Q: What does LAK on r2SCAN geometries give for an In atom (bonded to 5 O; 3.51 Å from the defect) at an O vacancy holding one H (charge +1; as H on metal; the missing O was bonded to 3 Ga; nearest metals Ga at 1.7 Å, Ga at 2.0 Å, Ga at 2.3 Å, Ga at 3.3 Å and In at 3.5 Å) in amorphous InGaO_x (In/Ga = 1/1) (remark: such values missed their lab check, which had only other elements; a learned potential made the glass)?
A: The ¹¹⁵In nuclear quadrupole coupling constant (C_Q) is 283 MHz.

Task: estimate the DFT-r2SCAN result for hexagonal tantalum disilicide (space group P6222, #180) (C40 structure, in shear on (0001) along [01-10], other stresses relaxed).
Answer: elastic strain energy per atom at a shear strain of 18.8% 212.5 meV/atom, elastic strain energy per atom at a shear strain of 19.2% 221.2 meV/atom, elastic strain energy per atom at a shear strain of 20.1% 236.6 meV/atom and elastic strain energy per atom at a shear strain of 21% 251.2 meV/atom

Task: estimate the CCSD(T)//ωB97X-D3(BJ) result for the gas-phase dissociative electron attachment e⁻ + Al(OEt)3 → Al(OEt)2⁻ + OEt (remark: not checked against measurements; a structure keeps a stray imaginary mode).
Answer: reaction threshold energy from thermochemistry at 0 K 3.40 eV

Task: estimate the rev-vdW-DF2//r2SCAN+rVV10 result for the ligand transfer F* + SiCl4 → Cl* + SiFCl3, which hands Cl to a top Ga atom (originally bonded to 5 F; already with 1 Cl in place of as many F) on 5-fold site on the GaF3(01-12) surface (2.01 nm² cell) (remark: not checked against measurements; other bonds change too; the ligand ends on another atom).
Answer: energy change of reaction, separated reactants to products after desorption -0.88 eV and E_des(product) 0.05 eV

Q: What does DFT-r2SCAN give for V_O near the a-HfO2/a-Al2O3 interface (5.5 Å into the amorphous HfO2 from interface 1) (remark: one site in one model; the glass itself may hold the carrier; a lower structure may be missing; the same calculation in HSE06 missed its lab check)?
A: The thermodynamic transition level ε(+2/0) relative to the valence band maximum of amorphous HfO2 is 3.57 eV.

Task: estimate the LDA on r2SCAN+rVV10 geometries result for Y in place of Hf at the 180° domain wall on (010) in polar orthorhombic (Pca21) Hf0.5Zr0.5O2 (with the tetragonal pattern kept and the polar layers in register, cations ordered in planes that alternate along c, at -1% biaxial strain across the polar axis, charge -1, defect at (0, 0, 0) of the non-polar parent's cell, one defect per 53 Å² of wall) (remark: not checked against measurements; uncorrected for its images' field, which can attract the wall).
Answer: magnitude of ΔE between the domains on either side of the wall 0.000 eV

Q: What does r2SCAN+rVV10 give for a single V adatom on Si(100)-(2×1), with one Cl on each dimer atom (remark: this method missed its lab check on metal adatoms; a lower site may have been missed; the adatom is metastable, as it's lower once it enters or rearranges the surface; may depend on the cell and k-mesh)?
A: The E_ad, free-atom reference (negative for exothermic adsorption) is -3.320 eV.

Q: What does HSE06 on r2SCAN geometries give for a Zn atom (bonded to 4 O at 1.88 to 2.14 Å) in amorphous Ga-Zn oxide (Ga:Zn = 1:5) (defect-free, quenched sample 3) (remark: such values missed their lab check; a learned potential made the glass)?
A: The ⁶⁷Zn quadrupolar coupling constant C_Q is 28.0 MHz.

Task: estimate the DFT-HSE06 result for the Ca-W pair (Ca_{Hf}–W_{Hf}) in monoclinic hafnia (charge +1, spin 1/2, about C1 symmetry, nucleus: W with 7 O at 1.81 to 2.30 Å, part of the defect, 3.76 Å from the atom with the most spin) (remark: transition-metal guests' couplings missed their lab check; this charge is never the stable one; the PAW potential made test molecules' isotropic parts too large; the isotropic part lacks core polarization; in a test radical the isotropic part was over 25% off the all-electron value).
Answer: tungsten-183 isotropic HFCC -0.35 MHz

Q: What does transition-state theory with Eckart tunneling on ωB97M-V//ωB97X-D3(BJ) give for the gas-phase ligand exchange AlH(CH3)2 + Si(CH3)3(N(CH3)2) → Al(N(CH3)2)(CH3)2 + SiH(CH3)3 (remark: not checked against measurements; overstated, as the saddle lies below the reactants)?
A: The decadic logarithm of the fraction of reactive collisions in the infinite-pressure limit at 100 °C is -6.6, the decadic logarithm of the fraction of reactive collisions in the infinite-pressure limit at 200 °C is -6.8, the decadic logarithm of the fraction of reactive collisions in the infinite-pressure limit at 300 °C is -6.8 and the decadic logarithm of the fraction of reactive collisions in the infinite-pressure limit at 400 °C is -6.9.

Q: What does r2SCAN+rVV10 give for an unsupported (010) nanosheet comprising 6 cationic layers of m-Hf0.5Zr0.5O2 (P21/c) (Hf and Zr in alternate planes, with 1 × (3 O replaced by 2 N) on each face per 27 Å² cell) (remark: not checked against measurements; the k-mesh can miss a band edge)?
A: The electron affinity E_ea of the termination with the higher vacuum energy, using the bulk conduction band edge is 1.97 eV.

Q: What does harmonic transition-state theory on rev-vdW-DF2 give for the loss of one H atom from adsorbed IrH(PF3)4 to the Ir(111) surface, leaving Ir(PF3)4* and H*, at a phosphorus precoverage of 5.0 atoms per nm² (1.61 nm² cell) (remark: this method missed its lab check on clean surfaces' barriers)?
A: The log10 k_fwd (s⁻¹) at 200 °C is -0.5, the log10 k_fwd (s⁻¹) at 300 °C is 2.0, the log10 k_fwd (s⁻¹) at 400 °C is 3.8, the common logarithm of the rate constant of the back reaction in s⁻¹ per site, at 300 °C and unit coverages is -1.2 and the log10 of the fraction of gas-phase collisions with the surface that lead to reaction at 300 °C is -11.7.

Task: estimate the RPBE//rev-vdW-DF2 result for the reaction SiCl4* → SiCl3* + Cl* on Ru/Si-terminated CsCl-type RuSi(110) precovered with 6.2 Cl per nm² (0.97 nm² cell) (remark: the search may have missed a lower arrangement of the layer; DFT didn't follow the whole path; the reactant is unbound in this method, so this means little).
Answer: forward barrier E_a,fwd, referenced to the adsorbed reactant 2.90 eV

Task: estimate the rev-vdW-DF2 result for Rh(C2H4)2(acac) adsorbed on Rh(211) precovered with 1.7 acac per nm² (1.78 nm² cell, acac: acetylacetonate) (remark: this method missed its lab check on clean surfaces).
Answer: adsorption energy E_ads (negative = bound) -1.38 eV

Task: estimate the RPBE on r2SCAN geometries result for Ir impurity in cubic hafnium mononitride (space group Fm-3m, #225) (rich limits set by the pure elements or spontaneous vacancies, ignoring other compounds) (remark: the same calculation in r2SCAN missed its lab check).
Answer: Hf-rich equilibrium activation enthalpy of diffusion via V_Hf, with its most stable site as the zero of energy 4.16 eV, equilibrium activation energy Q for diffusion via N vacancies in the Hf-rich limit, measured from its lowest-energy site 2.93 eV, equilibrium activation energy Q for diffusion via Hf vacancies in the N-rich limit, measured from its lowest-energy site 2.49 eV and N-rich equilibrium activation enthalpy of diffusion via V_N, with its most stable site as the zero of energy 4.32 eV

Task: estimate the HSE06 on r2SCAN geometries result for an O atom (bonded to 4 In; 3.09 Å from the defect) at an O vacancy holding two H (charge 0; as two H on metals; the missing O was bonded to 2 In and 1 Ga; nearest metals In at 1.8 Å, Ga at 2.0 Å, In at 2.9 Å, Zn at 3.1 Å and In at 3.3 Å) in amorphous phase of In-Ga-Zn-O with 3:1:1 cation stoichiometry (remark: such values missed their lab check; a learned potential made the glass; includes a lasting rearrangement of the glass; the sign means little, as η is near 1).
Answer: ¹⁷O NMR quadrupolar coupling parameter C_Q 1.58 MHz

Q: What does harmonic transition-state theory on RPBE//rev-vdW-DF2 give for SiH3CH3* dissociating to SiH2CH3* + H* on Co/Si-terminated CoSi(100) at 2.6 acac/nm² (1.56 nm² cell, acac: acetylacetonate) (remark: any barrier to entering the layer is left out)?
A: The log10(reaction probability per collision from the gas) at 300 °C, site blocking by the layer ignored is -11.9.

Q: What does ωB97M-V//r2SCAN+rVV10 give for the reaction O-SiMe3* + Zr(NMe2)4 → O-Zr(NMe2)3* + SiMe3(NMe2) (inhibitor's displacement; following O-H* + SiMe3(NMe2) → O-SiMe3* + HNMe2; the grafted Si is bonded to one O of the surface) on α-cristobalite SiO2(101) with 4.9 single silanols per nm² (1.63 nm² cell) (remark: not checked against measurements; includes a rearrangement after desorption; other bonds change too)?
A: The energy required to desorb the gaseous product is -0.63 eV.

Task: estimate the HSE06 ΔSCF result for a Si atom (bonded to 1 O at 1.66 Å and 3 Si at 2.32 to 2.35 Å; 4.3 Å from the defect's centre; 1.1 Å into the Si from the interface) at interstitial H (charge -1; 2.6 Å into the Si from the interface) in a stack of Si(110)–SiO2 interface (remark: atoms' shifts narrowly missed their lab check; one small model of the interface; the frozen core made Si's shifts 12% too large in test molecules).
Answer: Si 2p binding energy shift with respect to the average in the interior of defect-free silicon 0.20 eV

Task: estimate the rev-vdW-DF2 result for decomposition of SiH3CH3* to CH3* + SiH3* on C54-structured TiSi2(111) with Si termination and a precoverage of 5.9 I/nm² (1.36 nm² cell) (remark: the layer has a lower arrangement that the search missed; DFT didn't follow the whole path).
Answer: length of the breaking C-Si bond in the transition state 2.19 Å, magnitude of the imaginary vibrational wavenumber at the saddle point, slab kept rigid 167 cm-1, net adsorbate charge at the transition state from Bader analysis -0.66 e and ZPE correction to the forward barrier -0.05 eV

Task: estimate the optB88-vdW//rev-vdW-DF2 result for MoSi2 deposition via Mo(C6H6)2(g) + Si2H6(g) → MoSi2(s) + 2 C6H6(g) + 3 H2(g) (remark: this method missed its lab check, putting depositions too far uphill).
Answer: reaction energy from total electronic energies -3.08 eV, Gibbs free energy of reaction at 200 °C and 1 bar partial pressure of each gas -4.80 eV, Gibbs free energy of reaction at 300 °C and 1 bar partial pressure of each gas -5.13 eV and Gibbs free energy of reaction at 400 °C and 1 bar partial pressure of each gas -5.47 eV

Task: estimate the HSE06 on r2SCAN geometries result for a Zn atom (bonded to 4 O; 3.37 Å from the defect) at interstitial H (charge -1; as a hydroxyl; nearest metals In at 2.6 Å, Zn at 2.7 Å, In at 2.7 Å, Zn at 2.9 Å and Zn at 2.9 Å) in amorphous InZnO_x (In/Zn = 1/3) (remark: such values missed their lab check; a learned potential made the glass; it may ionize in a larger cell; metals trap two of the electrons, and in HSE06 such forms are almost never as stable as charge +1; includes a lasting rearrangement of the glass).
Answer: ⁶⁷Zn quadrupolar coupling constant C_Q 43.5 MHz

Q: What does DFT-r2SCAN give for the Al-Ti pair (Al_{Si}–Ti_{Hf}) in tetragonal hafnium orthosilicate (space group I41/amd, #141) (charge -1, Cs symmetry, local vibrational mode: the 2nd highest of 2, in a phonon gap) (remark: its lab check passed, but had no case like this)?
A: The harmonic wavenumber shift Δν for ¹⁸O-for-¹⁶O substitution at one oxygen atom 1.75 Å from the defect's aluminum is -23.3 cm-1.

Q: What does CCSD(T)//ωB97X-D3(BJ) give for the gas-phase dissociation SiCpCl3 → SiCpCl2 + Cl (remark: not checked against measurements)?
A: The 0 K bond dissociation energy is 4.77 eV.